{"compound": "Zr2AsN", "space_group": "P63/mmc", "method": "DFT (r2SCAN)", "Drude plasma energy ħΩ_p [eV]": 3.07, "RMS Fermi velocity [×10⁵ m/s]": 5.81, "resistivity–mean free path product (ρλ) [×10⁻¹⁶ Ω m²]": 31.9, "lowest plasma frequency ωp [eV]": 2.71, "maximum Drude plasma frequency [eV]": 3.24, "resistivity × MFP along the best axis [×10⁻¹⁶ Ω m²]": 28.3}
{"compound": "V₂Br₃Cl", "space_group": "C2/m, #12", "method": "hybrid DFT (HSE06)", "theoretical Eg (direct) [eV]": 4.11}
{"compound": "In₂Ag₅", "space_group": "Cccm, #66", "method": "DFT (r2SCAN)", "cell volume per atom [Å3/atom]": 19.2}
{"compound": "MoNaO₃F", "space_group": "P2₁/m, #11", "method": "DFT (r2SCAN)", "effective electron mass in the b direction [m0]": 1.1, "effective electron mass at 6° to the [101] direction [m0]": 48}